According to r2SCAN+U, Co6OF11 in Amm2 has a density of 4.66 g/cm³ and an energy above competing phases of 23 meV/atom.